First-principles data

Compound, Symmetry, Case, Theory, Remark, Result
Ir2Th, "Fd-3m, #227", -, r²SCAN, -, "spin polarisation of the current, negative for the minority spin 0.00 %; lowest plasma frequency of any direction 4.13 eV; highest plasma frequency of any direction 4.13 eV; resistivity times mean free path 10.4 10⁻¹⁶ Ω m²; resistivity times mean free path, along the best axis 10.4 10⁻¹⁶ Ω m²; resistivity times mean free path, along the worst axis 10.4 10⁻¹⁶ Ω m²"
NiWB(013) surface, "Pnma, #62", without spin polarization, GGA-PBEsol, -, surface energy 3.51 J/m²
AlN(110) surface, "F-43m, #216", -, r²SCAN, -, surface energy 2.54 J/m²
CoMg2Cs2Sb3O12, "P-1, #2", -, HSE, -, calculated band gap 3.98 eV
SnTi2O6, "P-31m, #162", -, HSEsol, -, calculated least direct gap 4.06 eV; calculated band gap with spin-orbit coupling 3.55 eV; density 5.48 g/cm³
Co4NbSb2Te2, "P42/m, #84", -, r²SCAN, -, density 7.75 g/cm³; energy above competing phases 173 meV/atom; cohesive energy 3.96 eV/atom; states at Fermi level 0.45 per eV per atom
Sc2Cu2Sr3O5Te2, "I4/mmm, #139", -, "the study of doping limits (r²SCAN, against HSE06's band edges)", -, n-type doping limit below the conduction-band bottom 2.49 eV
HfTi2O6, Fddd, -, r²SCAN+rVV10, -, volume 12.2 Å³ per atom
LaRuSiH, P4/nmm, -, r²SCAN, -, formation energy -0.86 eV per atom
Al4BaS7, "Pmn21, #31", -, r²SCAN, -, formation energy -1.53 eV per atom
Co12WTa3, "Im-3m, #229", -, r²SCAN, -, density 12.72 g/cm³; energy above competing phases 52 meV/atom; cohesive energy 5.56 eV/atom; states at Fermi level 0.57 per eV per atom
Ti3O3N2, "Amm2, #38", -, HSE, -, calculated least direct gap 2.90 eV; density 4.06 g/cm³; energy above competing phases 3 meV/atom
Gd3O4, P-3m1, -, r²SCAN, -, bulk modulus 113 GPa
BiBeSrH, "R-3m, #166", -, r²SCAN, -, volume 20.9 Å³ per atom
Sn2TlMg2As5(10-1) surface, "P1, #1", -, r²SCAN, may be polar, surface energy 0.66 J/m²
InHgNa2, "F-43m, #216", -, r²SCAN+rVV10, -, formation energy -0.23 eV per atom